Computed values

| compound | space group | theory | result |
|---|---|---|---|
| Mn4ZnC2P | No. 187 | r2SCAN | Zn local moment 0.08 μ_B; C local moment 0.07 μ_B; P local moment -0.07 μ_B |
| CrTeSe4 | No. 10 | r2SCAN+rVV10 | net spin moment 0.36 μB/atom |